First-principles data

formula & case & method & remark & result \\
\hline
the aqueous cleavage of the Sn-O bond of Sn(OH)3-OIn(OH)2(H2O) (a cluster model of an oxide of In, Ga, Zn or Sn, such as IGZO or ITO) by HF2⁻ & 3 further explicit waters, etchant at 1 mol/L, a path on which the metal first binds the new group & ωB97M-V/SMD//B3LYP-D4 & this method missed its lab check; includes the metal's uptake of water; the metal may hold too few waters; forms with a further bridge, which can be much lower, were left out & relative electronic energy of the pre-reactive complex (separated reactants set to zero) -171.3 kJ mol⁻¹; ΔE$_{el}$(separated reactants → TS1, Sn–F formation + H transfer) -140.7 kJ mol⁻¹; electronic energy change from the separated reactants to the first intermediate (metal bearing a new group other than water, bond still intact) -206.5 kJ mol⁻¹; electronic energy of TS2 (Sn–F bond formation) relative to separated reactants -154.1 kJ mol⁻¹; ΔE$_{el}$ of INT2 vs. separated reactants (scissile bond intact, new non-aqua ligand on the metal) -219.2 kJ mol⁻¹; E$_{elec}$(TS3, Sn–O cleavage) − ΣE_elec(isolated reactants) -166.5 kJ mol⁻¹ \\
aqueous oxidation of the Si-Si bond of SiH2(OH)-SiH2CH3 (a cluster model of carbon-doped silicon) by H2O2 & stepwise oxidation mechanism, 3 additional explicit waters, etchant concentration 1 mol/L & ωB97M-V/SMD//B3LYP-D4 & this method missed its lab check & relative electronic energy of the pre-reactive complex (separated reactants set to zero) -32.2 kJ mol⁻¹; E$_{el}$(TS1) − E$_{el}$(separated reactants) for Si–O bond formation with 2 H transfers 36.6 kJ mol⁻¹; electronic energy of the intermediate adduct with respect to the isolated reactants 27.3 kJ mol⁻¹; electronic energy of the second transition state relative to the separated reactants (Si-O forms, Si-Si breaks, O-O breaks and H transfer) 53.6 kJ/mol; electronic energy of the exit-channel complex relative to the separated-reactant asymptote -591.5 kJ mol⁻¹ \\
acid-hydrolytic rupture of the Si–N linkage of Si(NHSiH$_{3}$)$_{2}$F-NHSiH$_{3}$ (a molecular model of silicon nitride) by H$_{3}$O⁺ in aqueous media & 3 additional explicit water molecules, 1 M etchant, associative mechanism & ωB97M-V/SMD//B3LYP-D4 & this method missed its lab check & relative electronic energy of the pre-reactive complex (separated reactants set to zero) -31.3 kJ mol⁻¹; electronic energy ΔE of the first TS (formation of the silicon-oxygen bond) with the isolated reactants as zero -18.6 kJ mol⁻¹; electronic energy ΔE of the first intermediate (an adduct) with the separated reactants as zero -54.0 kJ mol⁻¹; electronic energy ΔE of the second TS (transfer of H) measured from the separated reactants -40.1 kJ mol⁻¹; ΔE$_{elec}$ of INT2 (adduct) vs. separated reactants -57.6 kJ mol⁻¹; electronic energy of the hydrogen-transfer transition state (TS3) referenced to the infinitely separated reactants -40.5 kJ mol⁻¹ \\
P–O bond cleavage in PO(OH)$_{2}$-OSi(OH)$_{3}$ (a cluster model of phosphosilicate glass) by H$_{3}$PO$_{4}$ in aqueous solution & 3 extra explicit H2O, [etchant] = 1 M, direct route, no adduct & ωB97M-V/SMD//B3LYP-D4 & this method missed its lab check & relative electronic energy of the pre-reactive complex (separated reactants set to zero) -82.7 kJ mol⁻¹; electronic energy of the transition state relative to the separated reactants (P-O forms, P-O breaks and H transfer) 92.5 kJ/mol; electronic energy of the exit-channel complex relative to the separated-reactant asymptote -56.7 kJ mol⁻¹ \\
aqueous Si-N scission with H$_{3}$PO$_{4}$ as the etching species (Si(OH)$_{3}$-N(CH$_{3}$)$_{2}$ cluster for SiCN) & 3 additional explicit water molecules, 1 M etchant, associative mechanism & ωB97M-V/SMD//B3LYP-D4 & this method missed its lab check & relative electronic energy of the pre-reactive complex (separated reactants set to zero) -100.5 kJ mol⁻¹; electronic energy ΔE of the first TS (formation of the silicon-oxygen bond) with the isolated reactants as zero -93.0 kJ mol⁻¹; electronic energy of the intermediate adduct with respect to the isolated reactants -125.2 kJ mol⁻¹; electronic energy of TS2 (Si-N bond cleavage) relative to the separated reactants -86.4 kJ mol⁻¹; electronic energy of the exit-channel complex relative to the separated-reactant asymptote -178.6 kJ mol⁻¹ \\
aqueous cleavage of the Si-O bond of SiF3-OAs(OH)2 (a cluster model of arsenic-doped oxide) by acid hydrolysis with H3O⁺ & 3 additional explicit water molecules, 1 M etchant, associative mechanism & ωB97M-V/SMD//B3LYP-D4 & this method missed its lab check; probably too high, as the hydronium must stay beside the bond & relative electronic energy of the pre-reactive complex (separated reactants set to zero) -33.1 kJ mol⁻¹; electronic energy ΔE of the first TS (formation of the silicon-oxygen bond) with the isolated reactants as zero -32.9 kJ mol⁻¹; electronic energy ΔE of the first intermediate (an adduct) with the separated reactants as zero -42.3 kJ mol⁻¹; electronic energy ΔE of the second TS (transfer of H) measured from the separated reactants -17.6 kJ mol⁻¹; ΔE$_{elec}$ of INT2 (adduct) vs. separated reactants -24.1 kJ mol⁻¹; electronic energy of the hydrogen-transfer transition state (TS3) referenced to the infinitely separated reactants -23.7 kJ mol⁻¹ \\
aqueous Zr-O scission with H$_{3}$PO$_{4}$ as the etching species (ZrF$_{3}$-OZr(OH)$_{3}$ cluster for ZrO$_{2}$) & 3 added explicit waters, c(etchant) = 1 mol/L, via initial addition of the new group to the metal & ωB97M-V/SMD//B3LYP-D4 & this method missed its lab check; includes the metal's uptake of water; the metal may hold too few waters; forms with a further bridge, which can be much lower, were left out & relative electronic energy of the pre-reactive complex (separated reactants set to zero) -174.8 kJ mol⁻¹; electronic energy ΔE of the first TS (formation of the zirconium-oxygen bond) with the isolated reactants as zero -163.7 kJ mol⁻¹; electronic energy change from the separated reactants to the first intermediate (metal bearing a new group other than water, bond still intact) -224.6 kJ mol⁻¹; electronic energy of TS2 (2 H transfers) relative to the separated reactants -169.9 kJ mol⁻¹; ΔE$_{el}$ of INT2 vs. separated reactants (scissile bond intact, new non-aqua ligand on the metal) -224.5 kJ mol⁻¹; electronic energy of transition state 3, where the zirconium–oxygen bond forms, relative to infinitely separated reactants -187.3 kJ mol⁻¹ \\
the aqueous cleavage of the Si-Si bond of SiH2(OH)-Si(SiH3)2GeH3 (a cluster model of SiGe) by F⁻ & 3 further explicit waters, etchant at 1 mol/L, associative path & ωB97M-V/SMD//B3LYP-D4 & this method missed its lab check & relative electronic energy of the pre-reactive complex (separated reactants set to zero) -47.0 kJ mol⁻¹; electronic energy ΔE of the first TS (formation of the silicon-fluorine bond) with the isolated reactants as zero -38.2 kJ mol⁻¹; electronic energy ΔE of the first intermediate (an adduct) with the separated reactants as zero -50.9 kJ mol⁻¹; E$_{elec}$ rel. to isolated reactants (2nd intermediate, bond broken, new group on centre) -65.7 kJ mol⁻¹; electronic energy of the hydrogen-transfer transition state (TS3) referenced to the infinitely separated reactants -34.3 kJ mol⁻¹; electronic energy of the exit-channel complex relative to the separated-reactant asymptote -117.2 kJ mol⁻¹ \\
the aqueous cleavage of the Si-O bond of Si(OH)3-OSiH3 (a cluster model of SiO2) by HF with H3PO4 & 3 further explicit waters, etchant at 1 mol/L, its parts already together, associative path & ωB97M-V/SMD//B3LYP-D4 & this method missed its lab check & relative electronic energy of the pre-reactive complex (separated reactants set to zero) -48.1 kJ mol⁻¹; electronic energy ΔE of the first TS (formation of the silicon-fluorine bond) with the isolated reactants as zero -23.0 kJ mol⁻¹; electronic energy ΔE of the first intermediate (an adduct) with the separated reactants as zero -41.0 kJ mol⁻¹; electronic energy ΔE of the second TS (transfer of H) measured from the separated reactants -34.0 kJ mol⁻¹; ΔE$_{elec}$ of INT2 (adduct) vs. separated reactants -39.4 kJ mol⁻¹; E$_{elec}$(TS3, Si–O cleavage) − ΣE_elec(isolated reactants) -21.0 kJ mol⁻¹ \\
oxidation of the Si-Si bond in the silicon cluster model Si(SiH$_{3}$)$_{2}$(OH)-SiH$_{3}$ by H$_{2}$O$_{2}$ in aqueous solution & stepwise oxidation mechanism, 2 additional explicit waters, etchant concentration 1 mol/L & ωB97M-V/SMD//B3LYP-D4 & this method missed its lab check & relative electronic energy of the pre-reactive complex (separated reactants set to zero) -34.8 kJ mol⁻¹; E$_{el}$(TS1) − E$_{el}$(separated reactants) for Si–O bond formation with 2 H transfers 35.6 kJ mol⁻¹; electronic energy of the intermediate adduct with respect to the isolated reactants 34.9 kJ mol⁻¹; electronic energy of the second transition state relative to the separated reactants (Si-O forms, Si-Si breaks, O-O breaks and H transfer) 55.6 kJ/mol; electronic energy of the exit-channel complex relative to the separated-reactant asymptote -560.9 kJ mol⁻¹ \\
acid hydrolysis of the Si–O bond in the SiO$_{2}$ cluster model SiF$_{3}$-OSi(OSiH$_{3}$)$_{3}$ by aqueous H$_{3}$O⁺ & 3 additional explicit water molecules, 1 M etchant, associative mechanism & ωB97M-V/SMD//B3LYP-D4 & this method missed its lab check; probably too high, as the hydronium must stay beside the bond & relative electronic energy of the pre-reactive complex (separated reactants set to zero) -33.5 kJ mol⁻¹; electronic energy ΔE of the first TS (formation of the silicon-oxygen bond) with the isolated reactants as zero -25.3 kJ mol⁻¹; electronic energy ΔE of the first intermediate (an adduct) with the separated reactants as zero -38.4 kJ mol⁻¹; electronic energy ΔE of the second TS (transfer of H) measured from the separated reactants -24.6 kJ mol⁻¹; ΔE$_{elec}$ of INT2 (adduct) vs. separated reactants -34.5 kJ mol⁻¹; electronic energy of the hydrogen-transfer transition state (TS3) referenced to the infinitely separated reactants -16.8 kJ mol⁻¹ \\
hydrolytic Si–Br bond cleavage by aqueous acid (H$_{3}$O⁺) in the SiH$_{2}$(SiH$_{3}$)–Br cluster model of halogen-etched Si & 3 additional explicit water molecules, 1 M etchant, associative mechanism & ωB97M-V/SMD//B3LYP-D4 & this method missed its lab check; probably too high, as the hydronium must stay beside the bond & relative electronic energy of the pre-reactive complex (separated reactants set to zero) -22.1 kJ mol⁻¹; electronic energy of the intermediate adduct with respect to the isolated reactants -22.4 kJ mol⁻¹; electronic energy of TS2 (Si-Br bond cleavage and H transfer) relative to the separated reactants -9.7 kJ mol⁻¹; electronic energy of the exit-channel complex relative to the separated-reactant asymptote -19.5 kJ mol⁻¹ \\
wet-etch step in which liquid water breaks the Si-H bond of the silicon model cluster SiH(SiH$_{3}$)$_{2}$-H & pure water, 2 explicit water molecules added, direct reaction, no adduct formed & ωB97M-V/SMD//B3LYP-D4 & this method missed its lab check & relative electronic energy of the pre-reactive complex (separated reactants set to zero) -18.5 kJ mol⁻¹; electronic energy of the transition state relative to the separated reactants (Si-O forms, Si-H breaks and 3 H transfers) 100.2 kJ/mol; electronic energy of the exit-channel complex relative to the separated-reactant asymptote -49.6 kJ mol⁻¹ \\
Ge–O hydrolysis (cluster: Ge(OH)$_{2}$F-OGe(OH)$_{3}$, model for: GeO$_{2}$, reagent and solvent: water) & pure water, 3 explicit water molecules added, via the associative pathway & ωB97M-V/SMD//B3LYP-D4 & this method missed its lab check & relative electronic energy of the pre-reactive complex (separated reactants set to zero) -61.5 kJ mol⁻¹; electronic energy ΔE of the first TS (formation of the germanium-oxygen bond) with the isolated reactants as zero -52.5 kJ mol⁻¹; electronic energy ΔE of the first intermediate (an adduct) with the separated reactants as zero -71.1 kJ mol⁻¹; electronic energy ΔE of the second TS (transfer of H) measured from the separated reactants -62.0 kJ mol⁻¹; ΔE$_{elec}$ of INT2 (adduct) vs. separated reactants -62.1 kJ mol⁻¹; electronic energy of the hydrogen-transfer transition state (TS3) referenced to the infinitely separated reactants -47.3 kJ mol⁻¹ \\
aqueous In-Sb scission with HF as the etching species (InCl$_{2}$(H$_{2}$O)-SbH$_{2}$ cluster for InSb) & 3 added explicit waters, c(etchant) = 1 mol/L, via initial addition of the new group to the metal & ωB97M-V/SMD//B3LYP-D4 & this method missed its lab check; includes the metal's uptake of water; the metal may hold too few waters & relative electronic energy of the pre-reactive complex (separated reactants set to zero) -46.3 kJ mol⁻¹; electronic energy ΔE of the first TS (formation of the indium-fluorine bond) with the isolated reactants as zero -19.8 kJ mol⁻¹; electronic energy change from the separated reactants to the first intermediate (metal bearing a new group other than water, bond still intact) -46.4 kJ mol⁻¹; electronic energy ΔE of the second TS (transfer of H) measured from the separated reactants 51.2 kJ mol⁻¹; ΔE$_{el}$ of INT2 vs. separated reactants (scissile bond intact, new non-aqua ligand on the metal) -12.5 kJ mol⁻¹; electronic energy of the exit-channel complex relative to the separated-reactant asymptote -16.7 kJ mol⁻¹ \\
aqueous cleavage of the As-O bond of As(OH)2-OAs(OH)2 (a cluster model of the native oxide of a III-V compound of As) by HCl & 3 extra explicit H2O, [preassociated etchant] = 1 M, direct route, no adduct & ωB97M-V/SMD//B3LYP-D4 & this method missed its lab check & relative electronic energy of the pre-reactive complex (separated reactants set to zero) -52.3 kJ mol⁻¹; electronic energy of the transition state relative to the separated reactants (As-Cl forms, As-O breaks and H transfer) 10.0 kJ/mol; electronic energy of the exit-channel complex relative to the separated-reactant asymptote -40.7 kJ mol⁻¹ \\
the aqueous cleavage of the Si-Cl bond of SiH(SiH3)2-Cl (a cluster model of silicon after a halogen's etch) by acid hydrolysis with H3O⁺ & 3 further explicit waters, etchant at 1 mol/L, direct path with no adduct & ωB97M-V/SMD//B3LYP-D4 & this method missed its lab check; probably too high, as the hydronium must stay beside the bond & relative electronic energy of the pre-reactive complex (separated reactants set to zero) -24.6 kJ mol⁻¹; electronic energy of the transition state relative to the separated reactants (Si-O forms and Si-Cl breaks) 25.4 kJ/mol; electronic energy of the exit-channel complex relative to the separated-reactant asymptote -9.6 kJ mol⁻¹ \\
aqueous cleavage of the B-O bond of B(OH)2-OPO(OH)2 (a cluster model of borophosphosilicate glass) by water & pure water, 3 explicit water molecules added, via the associative pathway & ωB97M-V/SMD//B3LYP-D4 & this method missed its lab check & relative electronic energy of the pre-reactive complex (separated reactants set to zero) -60.4 kJ mol⁻¹; electronic energy ΔE of the first TS (formation of the boron-oxygen bond) with the isolated reactants as zero -45.7 kJ mol⁻¹; electronic energy ΔE of the first intermediate (an adduct) with the separated reactants as zero -58.5 kJ mol⁻¹; electronic energy ΔE of the second TS (transfer of H) measured from the separated reactants -50.4 kJ mol⁻¹; ΔE$_{elec}$ of INT2 (adduct) vs. separated reactants -50.4 kJ mol⁻¹; E$_{elec}$(TS3, B–O cleavage) − ΣE_elec(isolated reactants) -47.0 kJ mol⁻¹ \\
the aqueous oxidation of the In-Sb bond of InCl2(H2O)-SbH2 (a cluster model of InSb) by Br2 & 3 further explicit waters, etchant at 1 mol/L, one-step oxidation & ωB97M-V/SMD//B3LYP-D4 & this method missed its lab check; includes the metal's uptake of water; the metal may hold too few waters & relative electronic energy of the pre-reactive complex (separated reactants set to zero) -22.7 kJ mol⁻¹; electronic energy of the transition state relative to the separated reactants (In-Br forms, Sb-Br forms, In-Sb breaks and Br-Br breaks) -21.5 kJ/mol; electronic energy of the exit-channel complex relative to the separated-reactant asymptote -297.7 kJ mol⁻¹ \\
Ti–N bond-breaking reaction of Ti(OH)$_{3}$-NH$_{2}$ (a cluster representing an oxidized titanium nitride surface) with F⁻ in water & 3 added explicit waters, c(etchant) = 1 mol/L, via initial addition of the new group to the metal & ωB97M-V/SMD//B3LYP-D4 & this method missed its lab check; includes the metal's uptake of water; the metal may hold too few waters & relative electronic energy of the pre-reactive complex (separated reactants set to zero) -68.5 kJ mol⁻¹; electronic energy ΔE of the first TS (formation of the titanium-fluorine bond) with the isolated reactants as zero -62.2 kJ mol⁻¹; ΔE$_{el}$ of the intermediate vs. separated reactants (scissile bond intact, new non-aqua ligand on the metal) -102.0 kJ mol⁻¹; electronic energy of TS2 (Ti-N bond cleavage) relative to the separated reactants -70.3 kJ mol⁻¹; electronic energy of the exit-channel complex relative to the separated-reactant asymptote -76.5 kJ mol⁻¹ \\
the aqueous cleavage of the Si-O bond of Si(OH)F2-OSiH3 (a cluster model of SiO2) by HF2⁻ with NH4⁺ & 3 further explicit waters, etchant at 1 mol/L, its parts already together, associative path & ωB97M-V/SMD//B3LYP-D4 & this method missed its lab check & relative electronic energy of the pre-reactive complex (separated reactants set to zero) -40.4 kJ mol⁻¹; electronic energy ΔE of the first TS (formation of the silicon-fluorine bond) with the isolated reactants as zero -41.3 kJ mol⁻¹; electronic energy ΔE of the first intermediate (an adduct) with the separated reactants as zero -71.9 kJ mol⁻¹; electronic energy of the second transition state relative to the separated reactants (Si-F forms and 3 H transfers) -39.8 kJ/mol; ΔE$_{elec}$ of INT2 (adduct) vs. separated reactants -100.7 kJ mol⁻¹; TS3 electronic energy relative to the sum of the isolated reactant energies (2-fold H transfer) -63.2 kJ mol⁻¹ \\
wet-etch step in which aqueous OH⁻ breaks the Ge-Si bond of the SiGe cluster model GeH(SiH$_{3}$)(OH)-SiH$_{3}$ & 3 additional explicit water molecules, 1 M etchant, associative mechanism & ωB97M-V/SMD//B3LYP-D4 & this method missed its lab check & relative electronic energy of the pre-reactive complex (separated reactants set to zero) -49.2 kJ mol⁻¹; ΔE$_{el}$(separated reactants → TS1, Ge–O formation + H transfer) -24.2 kJ mol⁻¹; electronic energy ΔE of the first intermediate (an adduct) with the separated reactants as zero -40.8 kJ mol⁻¹; electronic energy of TS2 (Ge-Si bond cleavage) relative to the separated reactants 17.1 kJ mol⁻¹; E$_{elec}$ rel. to isolated reactants (2nd intermediate, bond broken, new group on centre) 6.9 kJ mol⁻¹; electronic energy of the hydrogen-transfer transition state (TS3) referenced to the infinitely separated reactants 37.2 kJ mol⁻¹ \\
attack of H$_{2}$SO$_{4}$(aq) that breaks the Si–N bond of Si(NHSiH$_{3}$)$_{2}$F-NHSiH$_{3}$ (a cluster representing silicon nitride) & associative mechanism, 3 additional explicit waters, preformed etchant complex at 1 mol/L & ωB97M-V/SMD//B3LYP-D4 & this method missed its lab check & relative electronic energy of the pre-reactive complex (separated reactants set to zero) -51.8 kJ mol⁻¹; E$_{el}$(TS1) − E$_{el}$(separated reactants) for Si–O bond formation with 2 H transfers -48.7 kJ mol⁻¹; electronic energy of the intermediate adduct with respect to the isolated reactants -80.2 kJ mol⁻¹; electronic energy of TS2 (Si-N bond cleavage) relative to the separated reactants -48.2 kJ mol⁻¹; electronic energy of the exit-channel complex relative to the separated-reactant asymptote -130.5 kJ mol⁻¹ \\
the aqueous oxidation of the Si-H bond of Si(OH)F2-H by HO2⁻ & 3 further explicit waters, etchant at 1 mol/L, multistep oxidation & ωB97M-V/SMD//B3LYP-D4 & this method missed its lab check & relative electronic energy of the pre-reactive complex (separated reactants set to zero) -89.6 kJ mol⁻¹; electronic energy of the intermediate adduct with respect to the isolated reactants -107.2 kJ mol⁻¹; electronic energy of the exit-channel complex relative to the separated-reactant asymptote -571.4 kJ mol⁻¹ \\